Calculated properties

DFT-r2SCAN run on C1 Ge2 Si1 in #8 finished: volume = 16 Å³/atom